Calculated properties

| compound | symmetry | method | real part of the dielectric constant at a wavelength of 633 nm | imaginary part of the relative permittivity at 633 nm |
|---|---|---|---|---|
| LaPt4Ga2Al | R-3m | r2SCAN | -10 | 19 |